Simulation summary

We ran RPBE on near-interface regular Si–O bond, a-HfO2 on a-SiO2 (1.3 Å into the amorphous SiO2 from interface 1, total charge 0, reaction: among the atoms of Si-O + HCl, a step that breaks Cl-H and forms O-H and Si-Cl) (remark: one path at one site in one model; not checked against measurements) and found that its initial-state energy, E_IS, with the lone neutral site and HCl in the gas phase as the energy zero is 1.42 eV and its E_FS relative to neutral site + HCl(g) is 3.78 eV. When an O vacancy near the interface of SiO2 on Si-strained Si0.75Ge0.25(001) (5.7 Å into the amorphous SiO2 from interface 1, total charge 0, reaction: Si-Si + HCl → Si-Cl + H-Si) is calculated with r2SCAN+rVV10 (remark: one path at one site in one model; an end point may not be fully relaxed; may include a change elsewhere in the stack; the reactants have a lower arrangement; not checked against measurements), the initial-state energy, E_IS, with the lone neutral site and HCl in the gas phase as the energy zero is -0.23 eV.